First-principles data

[LAK on r2SCAN geometries] amorphous InGaZnO4 of low density (5.24 g/cm³), O atom (bonded to 2 In, 1 Ga and 1 Zn; 3.71 Å from the defect) at an O vacancy (charge 0; the missing O was bonded to 2 In and 2 Zn; nearest metals In at 1.5 Å, Zn at 2.3 Å, In at 2.3 Å, Zn at 3.3 Å and Ga at 3.4 Å) (remark: such values missed their lab check; a learned potential made the glass; the sign means little, as η is near 1): quadrupole coupling C_Q of ¹⁷O = -1.46 MHz